First-principles data

TaSi$_2$ (space group P6$_2$22, #180) by PBEsol on rescaled r2SCAN geometries (remark: not checked against measurements) => area-normalised bulk conductance in the ballistic limit ([0001] direction, 300 K) 0.344 ×10¹⁵ S/m²
Ti (space group P6$_3$/mmc, #194) by r²SCAN (remark: not checked against measurements) => area-normalised bulk conductance in the ballistic limit ([1-210] direction, 300 K) 0.612 ×10¹⁵ S/m²